{"compound": "TbKCs2Cl6", "space_group": "Fm-3m, cubic", "system": "(110) slab, top layer 2 Cl, then Cs2KTbCl2", "method": "r2SCAN+rVV10", "remark": "4f levels left out", "filled surface states above valence top [eV]": 0.35, "empty surface states below conduction bottom [eV]": 0.11, "tensile surface stress averaged over directions [N/m]": 0.0}